DFT results

With LDA, we obtain for Al2SbAs (Ima2) (remark: doubtful: it includes the strain energy of another functional's geometry) an enthalpy of formation of -0.29 eV/atom.
Calculations on the nickel indium tin antimonide Ni₃In₅Sn₃Sb (Amm2) with PET-OMat-S (machine-learned potential) yield an enthalpy of formation of -0.08 eV/atom.
Calculations on the calcium tin lead oxide Ca₂SnPbO₆ (Fm3̄m) with MACE-MPA-0+D3(BJ) (machine-learned potential) yield an enthalpy of formation of -2.02 eV/atom.
Calculations on the barium strontium titanium oxide BaSrTi₂O₆ (P4/mmm) with RPBE (remark: doubtful: it includes the strain energy of another functional's geometry) yield an enthalpy of formation of -3.09 eV/atom.
With GGA-PBE, we obtain for the tin titanium carbide SnTiC₂ (R3̄m) (remark: doubtful: it includes the strain energy of another functional's geometry) an enthalpy of formation of 0.45 eV/atom.
With GGA-PBE, we obtain for ordered GeS₀.₅Se₀.₅ (P4/mmm) an enthalpy of formation of -0.19 eV/atom.
Calculations on In₃Al₂GaSb₃As₃ (Cm) with GGA-PBE yield an enthalpy of formation of -0.17 eV/atom.
Calculations on InAuSb2 (P-4m2) with GGA-PBE yield an enthalpy of formation of 0.04 eV/atom.